Computed values

W_2/NiAl(110) (clean surface), lowest-energy structure lying parallel to the surface by r2SCAN+rVV10 → shortest intracluster W–W distance 2.22 Å, shortest distance to a surface Ni atom 2.40 Å, net Bader charge of the cluster -0.85 e, cluster net spin magnetic moment from Hirshfeld analysis 0.0 Bohr magnetons, adhesion energy relative to the free cluster frozen in its supported geometry (positive = bound) 6.35 eV